formula, symmetry, case, method, remark, energy released on relaxing charge state +4 from the equilibrium geometry of charge state +3 to its own [eV], "Huang-Rhys parameter for charge state +4, from the relaxed geometry of charge state +3", effective harmonic phonon energy of the q = +4 potential energy curve in the +4/+3 configuration coordinate diagram [meV], energy released on relaxing charge state +3 from the equilibrium geometry of charge state +4 to its own [eV], "Huang-Rhys parameter for charge state +3, from the relaxed geometry of charge state +4", effective harmonic phonon energy of the q = +3 potential energy curve in the +4/+3 configuration coordinate diagram [meV]
monoclinic hafnium dioxide, "P21/c, #14", "Rh in an interstitial position (Rh_i), spin-polarized, total moment 1 μB at charge state +4 and 0 μB at charge state +3", HSE06 hybrid DFT, an unsure charge correction; such values missed their lab check, 0.77, 17, 37, 0.82, 18, 37